We ran GGA-PBEsol on Ag substituting for Rh in Mg3Rh2PdIn3 (space group P-62m) (1 in 6) and found that its ΔE_sub is 0.69 eV.